Task: estimate the DFT-r2SCAN result for a chemically disordered alloy of Ti0.75Ta2.25Ge (space group #82).
Answer: volume 17.1 Å³ per atom